Computed values

With r2SCAN meta-GGA, we obtain for the 11 O atoms (those within 4 Å of the defect) at an O vacancy (charge 0; the missing O was bonded to 2 In and 1 Ga; nearest metals In at 1.5 Å, Ga at 1.7 Å, In at 2.5 Å, Zn at 3.2 Å and In at 3.5 Å) in amorphous InGaZnO4 of low density (5.53 g/cm³) (remark: not checked against measurements; a learned potential made the glass) a mean initial-state O 1s binding-energy shift (relative to the same atoms without the defect) of 0.01 eV.